Simulation summary

Q: What does r²SCAN give for an O atom (bonded to 3 Ga; 3.46 Å from the defect) at an O vacancy holding two H (charge 0; as two H on metals; the missing O was bonded to 1 In, 1 Ga and 1 Zn; nearest metals Ga at 1.7 Å, Zn at 1.8 Å, In at 2.7 Å, Zn at 2.8 Å and In at 3.5 Å) in low-density amorphous InGaZnO4 (5.24 g/cm³) (remark: such values missed their lab check; a learned potential made the glass)?
A: The oxygen-17 quadrupolar coupling C_Q is 5.05 MHz and the asymmetry parameter of the nuclear quadrupole interaction is 0.49.